Task: estimate the r2SCAN+rVV10 result for the reaction O-H* + Si2H6 → O-SiH3* + SiH4 on methylated amorphous SiO2 as a model for SiOCH, with 2.8 Si–CH3 nm⁻² and 1.4 OH nm⁻² (1.45 nm² supercell) (remark: one patch of a glass that a learned potential made; the slab may have a lower form).
Answer: Bader charge of the reacting O atom at the transition state -1.56 e and Bader charge of the reacting H atom at the transition state 0.50 e